Calculations on ErPSe4 [#142] with r2SCAN meta-GGA yield a volume of 26.2 Å³/atom.

Calculations on alpha-MnSe with r2SCAN meta-GGA yield a calculated band gap of 1.51 eV. In the lab, it shows a band gap of 2.5 eV (NaCl type).

With r2SCANh, we obtain for rocksalt NaH a calculated band gap of 5.02 eV.

With r2SCAN meta-GGA, we obtain for ScTi2N2 [#71] a net moment of 0.00 μB/atom.